Calculated properties

Q: What does RPBE on rescaled r2SCAN geometries give for a free-standing 0.22 nm thick (100) film of TaN (space group Fm-3m) (1 atomic layer) (remark: not checked against measurements)?
A: The formation energy per atom relative to the parent bulk crystal at 0 K is 0.841 eV/atom and the effective surface energy γ$_{eff}$ at 0 K (excess energy per nominal area) is 1.37 J m-2.

Q: What does RPBE on rescaled r2SCAN geometries give for a freestanding 1.08-nm-thick (100)-oriented thin film of PtAl$_{2}$ (space group Fm$\bar{3}$m) (7 atomic layers, both faces Al-terminated) (remark: not checked against measurements)?
A: The formation energy per atom relative to the bulk compound at 0 K (chemical potential of excess atoms taken from aluminum metal) is 0.252 eV/atom and the nominal-area surface energy γ (0 K, excess atoms at the chemical potential of bulk Al metal) is 1.24 J m-2.

Q: What does RPBE on rescaled r2SCAN geometries give for a freestanding 1.75-nm-thick (001)-oriented thin film of TiSi (space group Pnma) (28 atomic layers, both faces Si/Ti-terminated and cut 1.13 Å above the next Si/Ti layer) (remark: not checked against measurements)?
A: The formation energy per atom relative to the parent bulk crystal at 0 K is 0.187 eV/atom and the effective surface energy γ$_{eff}$ at 0 K (excess energy per nominal area) is 1.73 J m-2.